formula  system  method  remark  result
non-crystalline SiO2 of normal mass density from a bond-switching simulation  one CO molecule, at one cell's bottleneck, in a ring of 8 Si and 8 O atoms, centred 2.41 Å from the nearest atom of the undisturbed glass, closest contact C to O 2.49 Å, at the transition state  r2SCAN+rVV10  the glass is a bond-switching model  Bader charge of the molecule -0.04 e; bond length in the molecule 1.139 Å; largest displacement of an atom of the glass 0.29 Å; strain energy of the glass 0.23 eV
amorphous silicon oxycarbide with 9% C and no H (modelled as Si42C10O64)  one NH3 molecule, at one cell's lowest site, centred 2.31 Å from the nearest atom of the undisturbed glass, closest contact N to Si 2.00 Å, at rest  r2SCAN+rVV10  the glass is a bond-switching model; for the intact gas, which may also react with the glass  Bader charge of the molecule 0.08 e; longest bond length in the molecule 1.025 Å; largest displacement of an atom of the glass 0.36 Å; strain energy of the glass 1.15 eV
Si3N4 in non-crystalline form  one N2 molecule, at one cell's lowest site, centred 2.61 Å from the nearest atom of the undisturbed glass, closest contact N to Si 2.21 Å, at rest  r2SCAN+rVV10  a learned potential made the glass; for the intact gas, which may also react with the glass  Bader charge of the molecule -0.17 e; bond length in the molecule 1.117 Å; largest displacement of an atom of the glass 0.09 Å; strain energy of the glass 0.16 eV
Si40C44H60 model of a-SiC:H at 42 at% H  one triplet O2 molecule, at one cell's bottleneck, centred 1.46 Å from the nearest atom of the undisturbed glass, closest contact O to H 2.11 Å, at the transition state  r2SCAN+rVV10  the glass is a bond-switching model; the search can miss sites where the gas takes an electron or reacts; the gas is partly an ion, which semilocal DFT favours; another electronic state may be lower  Bader charge of the molecule -0.34 e; share of the free molecule's spin that stays on it 0.81; bond length in the molecule 1.256 Å; largest displacement of an atom of the glass 0.68 Å; strain energy of the glass 0.68 eV
a-SiO2 (1 OH per 6 Si, Si36O75H6 supercell)  one HCl molecule, at one cell's bottleneck, in a ring of 10 Si and 10 O atoms, centred 0.68 Å from the nearest atom of the undisturbed glass, closest contact H to O 1.56 Å, at the transition state  r2SCAN+rVV10  the glass is a bond-switching model; the top is approximate, as no saddle converged  Bader charge of the molecule -0.01 e; bond length in the molecule 1.335 Å; largest displacement of an atom of the glass 1.59 Å; strain energy of the glass 1.69 eV
FSG (SiOF) with 7 at.% F (modeled as Si36F8O68)  one NO molecule, at one cell's bottleneck, in a ring of 7 Si and 7 O atoms, centred 2.09 Å from the nearest atom of the undisturbed glass, closest contact O to O 2.61 Å, at the transition state  r2SCAN+rVV10  the glass is a bond-switching model; the search can miss sites where the gas takes an electron or reacts  Bader charge of the molecule -0.03 e; share of the free molecule's spin that stays on it 0.97; bond length in the molecule 1.164 Å; largest displacement of an atom of the glass 0.57 Å; strain energy of the glass 0.28 eV
hydrogenated amorphous silicon carbonitride (SiCN:H) with 21% H (modelled as Si46N32C26H28)  one HCl molecule, at one cell's lowest site, centred 2.33 Å from the nearest atom of the undisturbed glass, closest contact H to H 1.31 Å, at rest  r2SCAN+rVV10  the glass is a bond-switching model; for the intact gas, which may also react with the glass  Bader charge of the molecule -0.07 e; bond length in the molecule 1.329 Å; largest displacement of an atom of the glass 0.19 Å; strain energy of the glass 0.10 eV
B- and P-doped silica glass with B:P:Si = 3:2:14 (simulated as Si28B6P4O75)  one CO molecule, at one cell's bottleneck, in a ring of 7 Si, 2 B and 9 O atoms, centred 2.34 Å from the nearest atom of the undisturbed glass, closest contact C to O 2.61 Å, at the transition state  r2SCAN+rVV10  the glass is a bond-switching model  Bader charge of the molecule -0.02 e; bond length in the molecule 1.140 Å; largest displacement of an atom of the glass 0.56 Å; strain energy of the glass 0.27 eV
Si4O5N2 in non-crystalline form  one Cl2 molecule, at one cell's lowest site, centred 3.03 Å from the nearest atom of the undisturbed glass, closest contact Cl to O 2.96 Å, at rest  r2SCAN+rVV10  a learned potential made the glass; for the intact gas, which may also react with the glass  Bader charge of the molecule 0.00 e; bond length in the molecule 1.982 Å; largest displacement of an atom of the glass 0.09 Å; strain energy of the glass 0.04 eV
organosilica glass (SiCOH) with equimolar CH3 and Si (model composition Si22C22O33H66)  one HCl molecule, at one cell's lowest site, centred 2.69 Å from the nearest atom of the undisturbed glass, closest contact H to O 1.84 Å, at rest  r2SCAN+rVV10  the glass is a bond-switching model  Bader charge of the molecule -0.01 e; bond length in the molecule 1.305 Å; largest displacement of an atom of the glass 0.27 Å; strain energy of the glass 0.05 eV
Si27C18O45H54 model of organosilicate glass (SiCOH) with a methyl-to-silicon ratio of 2:3  one HF molecule, at one cell's bottleneck, centred 1.49 Å from the nearest atom of the undisturbed glass, closest contact H to O 1.56 Å, at the transition state  r2SCAN+rVV10  the glass is a bond-switching model; what the saddle joins is unconfirmed; a lower path may be missing; the top is approximate, as no saddle converged  Bader charge of the molecule -0.05 e; bond length in the molecule 0.964 Å; largest displacement of an atom of the glass 1.06 Å; strain energy of the glass 0.34 eV
organosilicate glass (SiCOH) with one methyl group to three Si (modelled as Si30C10O55H30)  one triplet O2 molecule, at one cell's lowest site, centred 2.75 Å from the nearest atom of the undisturbed glass, closest contact O to H 2.55 Å, at rest  r2SCAN+rVV10  the glass is a bond-switching model; the search can miss sites where the gas takes an electron or reacts  Bader charge of the molecule -0.02 e; share of the free molecule's spin that stays on it 0.99; bond length in the molecule 1.225 Å; largest displacement of an atom of the glass 0.11 Å; strain energy of the glass 0.00 eV
amorphous SiOCN network in which 11% of the atoms are hydrogen (simulation cell Si40O40N18C10H14)  one H2 molecule, at one cell's bottleneck, in a ring of 9 Si, 6 N and 3 O atoms, centred 1.67 Å from the nearest atom of the undisturbed glass, closest contact H to H 1.83 Å, at the transition state  r2SCAN+rVV10  the glass is a bond-switching model  Bader charge of the molecule -0.01 e; bond length in the molecule 0.748 Å; largest displacement of an atom of the glass 0.24 Å; strain energy of the glass 0.05 eV
HfO2 in non-crystalline form  one H2 molecule, at one cell's lowest site, centred 1.44 Å from the nearest atom of the undisturbed glass, closest contact H to O 1.88 Å, at rest  r2SCAN+rVV10  a learned potential made the glass; bonds of the glass change; for the intact gas, which may also react with the glass  Bader charge of the molecule 0.00 e; bond length in the molecule 0.762 Å; largest displacement of an atom of the glass 1.12 Å; strain energy of the glass 0.46 eV; strain energy that stays once the gas is removed 0.38 eV
Al2SiO5 in non-crystalline form  one triplet O2 molecule, at one cell's lowest site, centred 2.49 Å from the nearest atom of the undisturbed glass, closest contact O to Al 2.22 Å, at rest  r2SCAN+rVV10  a learned potential made the glass; the search can miss sites where the gas takes an electron or reacts  Bader charge of the molecule -0.10 e; share of the free molecule's spin that stays on it 0.95; bond length in the molecule 1.226 Å; largest displacement of an atom of the glass 0.30 Å; strain energy of the glass 0.15 eV
amorphous SiBCN network in which 8% of the atoms are hydrogen (simulation cell Si28B24N54C8H10)  one CO2 molecule, at one cell's bottleneck, in a ring of 7 Si, 4 B, 1 C and 10 N atoms, centred 2.17 Å from the nearest atom of the undisturbed glass, closest contact O to H 2.05 Å, at the transition state  r2SCAN+rVV10  the glass is a bond-switching model; for the intact gas, which may also react with the glass  Bader charge of the molecule -0.07 e; longest bond length in the molecule 1.169 Å; largest displacement of an atom of the glass 0.37 Å; strain energy of the glass 0.27 eV
AlN in non-crystalline form  one H2 molecule, at one cell's lowest site, centred 1.98 Å from the nearest atom of the undisturbed glass, closest contact H to Al 1.95 Å, at rest  r2SCAN+rVV10  a learned potential made the glass; for the intact gas, which may also react with the glass  Bader charge of the molecule -0.11 e; bond length in the molecule 0.761 Å; largest displacement of an atom of the glass 0.09 Å; strain energy of the glass 0.06 eV
a-C:H network whose H atomic fraction is 36% (represented by C96H54)  one H2O molecule, at one cell's lowest site, centred 2.15 Å from the nearest atom of the undisturbed glass, closest contact H to C 2.06 Å, at rest  r2SCAN+rVV10  the glass is a bond-switching model; for the intact gas, which may also react with the glass  Bader charge of the molecule -0.04 e; longest bond length in the molecule 0.975 Å; largest displacement of an atom of the glass 0.08 Å; strain energy of the glass 0.03 eV
organosilicate glass (SiCOH) with CH2 as a quarter of its bridges (modelled as Si32C16O48H32)  one triplet O2 molecule, at one cell's lowest site, centred 3.05 Å from the nearest atom of the undisturbed glass, closest contact O to H 2.65 Å, at rest  r2SCAN+rVV10  the glass is a bond-switching model; the search can miss sites where the gas takes an electron or reacts  Bader charge of the molecule -0.02 e; share of the free molecule's spin that stays on it 0.99; bond length in the molecule 1.225 Å; largest displacement of an atom of the glass 0.04 Å; strain energy of the glass 0.00 eV
amorphous SiCN:H dielectric whose H atomic fraction is 39% (represented by Si36N22C28H54)  one H2O molecule, at one cell's lowest site, centred 2.08 Å from the nearest atom of the undisturbed glass, closest contact H to H 1.69 Å, at rest  r2SCAN+rVV10  the glass is a bond-switching model; for the intact gas, which may also react with the glass  Bader charge of the molecule -0.01 e; longest bond length in the molecule 0.973 Å; largest displacement of an atom of the glass 0.32 Å; strain energy of the glass 0.04 eV
hydrogenated amorphous silicon (a-Si:H) containing 10% hydrogen (H12Si108 supercell)  one H2 molecule, at one cell's bottleneck, in a ring of 15 Si atoms, centred 1.4 Å from the nearest atom of the undisturbed glass, closest contact H to H 1.62 Å, at the transition state  r2SCAN+rVV10  a learned potential made the glass; for the intact gas, which may also react with the glass  Bader charge of the molecule -0.05 e; bond length in the molecule 0.744 Å; largest displacement of an atom of the glass 0.61 Å; strain energy of the glass 0.35 eV